Simulation summary

According to GGA-PBEsol, Zr2ON2 (space group Pnma) has a ΔE_f of -2.19 eV/atom.